With DFT (PBEsol), we obtain for V2O5 (Pbam) (shear strain of +4.5% between the [010] and [001] directions) (remark: doubtful: it relaxed to a cell whose proportions differ from the given one's by over 8%) a hole effective mass (harmonic mean over directions) of 2.681 m_e, a strain energy of 2.647 meV/atom and a shearing stress (τ) of 1.351 GPa.
With DFT (PBEsol), we obtain for CrRuGa (P3m1) (remark: doubtful) a formation enthalpy of -0.10 eV per atom.
Calculations on stannite CuMn2InSe4 (uniaxial strain ∥ [110]: +1%) with r2SCAN+rVV10 yield a CBM effective mass of 0.23 m_e.
With DFT (PBEsol), we obtain for Au4Si (I-42m) a formation enthalpy of -0.05 eV per atom.
Calculations on Fe2Co4Pd (R3m) with MACE-MPA-0 (machine-learned potential) (remark: without LO-TO splitting) yield a highest optical phonon frequency at Γ of 232 cm⁻¹.
With r2SCAN+D3(BJ), we obtain for B5Al3PSb7 (Pmm2) a density of states within about 0.4 eV of the Fermi energy of 0.059 states/eV per atom.
With MACE-MPA-0 (machine-learned potential), we obtain for MoFe2B4 (Immm) (-1% biaxial strain in the (001) plane) a strain energy of 3.106 meV/atom and an average in-plane stress (tensile positive) of -6.226 GPa.
With r2SCAN meta-GGA, we obtain for SrCaZr2O6 (P4/mmm) a 50th-percentile optical transition energy of 8.462 eV.
With HSE06 hybrid DFT, we obtain for CrMnRh4Al2 (P4/mmm) a calculated E_g of 0.00 eV.
Calculations on Mg2SrUO6 (R-3) with r2SCAN meta-GGA yield a lowest zone-center optical phonon frequency (negative if imaginary) of 101.2 cm⁻¹, an average high-frequency dielectric constant of 3.705, a mean long-wavelength refractive index of 1.925 and a signed birefringence (n_ε − n_ω) of 0.135.
With r2SCAN meta-GGA, we obtain for Ag2CdBr2I2 (P1) a bulk modulus B of 14 GPa.
Calculations on H2Ca2O3 (P-3m1) with HSE06 hybrid DFT yield a threshold energy for strong absorption (10 per micrometer) of 6.685 eV, a reflectance (589 nm) of 6.262 %, a n at 589 nm of 1.668, an extinction coefficient κ (λ = 589 nm) of 0.000, a n at 193 nm of 2.025 and an extinction coefficient κ (λ = 193 nm) of 0.088.